1. BaSrInSbO6 in #216: r2SCAN mean electron effective mass 0.23 m_e
2. Cu3SnSe3S in #8: r2SCAN field gradient Vzz (Sn) 1.17 ×10²¹ V/m², field gradient's asymmetry (Sn) 0.17, field gradient Vzz (S) 10.1 ×10²¹ V/m², field gradient's asymmetry (S) 0.06, quadrupole coupling size (S) 16.9 MHz, highest NQR line (S) 8.44 MHz
3. Tl2NpI2Cl4 in #139: r2SCAN+U energy above hull 78 meV/atom, density 5.47 g/cm³
4. C4H6O3 in #14: r2SCAN+rVV10 mean Bader charge (C) 0.79 e, mean Bader charge (H) 0.07 e, mean Bader charge (O) -1.19 e
5. RbTmS2 in R-3m: r2SCAN+rVV10 electron density of states mass 1.3 m_e, effective density of conduction states at 300 K 3.7e+19 per cm³, distance to the next conduction band 2.56 eV, hole mass 0.85 m_e, hole density of states mass 1.7 m_e, effective density of valence states at 300 K 5.8e+19 per cm³
6. CN3SO2F3 in #14: r2SCAN+rVV10 shifted to the HSE06 gap refractive index at 589 nm (at 23° from a) 1.49, refractive index at 589 nm (along b) 1.55, refractive index at 589 nm (at 40° from c) 1.82
7. Na2AcNpO6 in #14: r2SCAN shifted to the HSE06 gap refractive index at long wavelengths 2.01, electronic permittivity 4.05, refractive index at 589 nm 2.08, birefringence at long wavelengths 0.014, birefringence at 589 nm 0.014, Abbe number 19
8. KSrFeAmO6 in #216: r2SCAN+U magnetisation 0.70 T